According to r2SCAN+rVV10, layered hexagonal (held flat) GaN with Y on 16.7% of the cation sites (clamped to the wurtzite phase's (0001) plane at +2% biaxial strain, one quasi-random Ga40Y8N48 cell) (remark: the same calculation in HSE06 missed its lab check) has a theoretical bandgap (counting any defect levels) of 1.8 eV. According to LAK, Lu2Ir3Si5 (lutetium iridium silicide) [Ibam] (r2SCAN structure, axes c < a < b) has an average Fermi velocity of 4.06 ×10⁵ m/s. According to rev-vdW-DF2, a PtSe2 bilayer with antiparallel layers shifting laterally from AbC AcB to AbC BaC stacking order (at +4% biaxial strain, sites lettered from the bottom, anions in capitals) (remark: not checked against measurements) has an a (constrained to the lattice constant of an identically strained monolayer) of 3.861 Å, a change in the electrostatic potential rise from the vacuum below to the vacuum above of -157.9 mV, a switchable vertical polarization in 2D (half the absolute difference in areal dipole density between the two states) of 0.699 pC/m, a 2D elastic tensor component C11 of one layer of 63.4 N/m and a 2D elastic tensor component C12 of one layer of 10.7 N/m. According to HSE, oxygen vacancy near the a-Al2O3/a-InGa3Zn2O8 interface (0.4 Å into the amorphous Al2O3 from interface 2) (remark: one site in one model; one charge is only metastable; includes a wider rearrangement of the stack; a lower structure may be missing; this method missed its lab check) has a thermodynamic transition level ε(+2/+1) relative to the valence band maximum of amorphous InGa3Zn2O8 of 4.52 eV.